First-principles data

hydroxylated β-Ga<sub>2</sub>O<sub>3</sub> substrate, (010) face, OH site density 5.8 nm^-2 (terminal) and 5.8 nm^-2 (bridging), reaction O-H* + Ga(iPr)3 → O-Ga(iPr)2* + C3H8 (first ligand exchange), 1.37 nm² surface cell; r2SCAN+rVV10; d(H–C) at the TS (bond formed) 1.45 Å; d(Ga–O) at the TS (bond formed) 2.03 Å; d(O–H) at the TS (bond cleaved) 1.21 Å; d(Ga–C) at the TS (bond cleaved) 2.29 Å; lower bound on the imaginary vibrational wavenumber of the transition state 1234 cm^-1